formula & symmetry & system & theory & remark & result \\
\hline
BeCd4Te5 & I-4 & - & r²SCAN & - & electronic contribution to the dielectric constant from r2SCAN 7.46 \\
MgLa2Te4 & I-4m2 & temperature: 300 & Boltzmann equation in PET-MAD, on a structure that the potential relaxed and DFT didn't & - & directionally averaged lattice contribution to the thermal conductivity at 300 K (MLFF + BTE) 3.11 W/(m K); κ_L along the highest-κ_L direction (BTE, MLIP, 300 K) 3.59 W/(m K); MLIP-BTE phonon thermal conductivity at 300 K, minimised over all directions 2.16 W/(m K); max-to-min anisotropy ratio of the phonon thermal conductivity at 300 K from BTE calculations with a machine-learned force field 1.66; mean phonon thermal conductivity κ_ph at 300 K for isotopically pure material (Boltzmann transport, machine-learned force field) 3.20 W/(m K); mean relative phonon linewidth at 300 K (BTE, machine-learning potential) 1.00 % \\
PbSi2Se2 & P-3m1 & (0001) surface & r²SCAN+rVV10 & may be polar & specific surface energy 1.10 J m⁻² \\
BeKSb & P63/mmc & - & r²SCAN & - & net magnetic moment μ 0.00 μB/atom \\